Simulation summary

With r²SCAN+rVV10, we obtain for Al(iPr)3 adsorbed on α-cristobalite SiO2(101) with 4.9 single silanols per nm² (coverage 0.61 per nm², intact) a shortest Al(adsorbate)-O(surface) bond length of 2.00 Å and a largest Δr(Al–C) upon adsorption of 0.031 Å.